First-principles data

With r²SCAN, we obtain for Mg3CdO4 (Pmn21) a directionally averaged linear thermal expansion coefficient α_L at 1300 K of 7.6 ×10⁻⁶ K⁻¹.

With r²SCAN, we obtain for calcite-type indium borate a directionally averaged linear thermal expansion coefficient α_L at 1000 K of 6.8 ×10⁻⁶ K⁻¹ and a directionally averaged linear thermal expansion coefficient α_L at 1300 K of 7.0 ×10⁻⁶ K⁻¹.

With r2SCAN+U, we obtain for cubic Ni₂Sc₂O₇ (Fd3̄m) a directionally averaged linear thermal expansion coefficient α_L at 1000 K of 9.9 ×10⁻⁶ K⁻¹ and a directionally averaged linear thermal expansion coefficient α_L at 1300 K of 10.1 ×10⁻⁶ K⁻¹.

With r²SCAN, we obtain for ThCr2Si2-type LaIr₂Si₂ a directionally averaged linear thermal expansion coefficient α_L at 1000 K of 7.9 ×10⁻⁶ K⁻¹ and a directionally averaged linear thermal expansion coefficient α_L at 1300 K of 7.9 ×10⁻⁶ K⁻¹.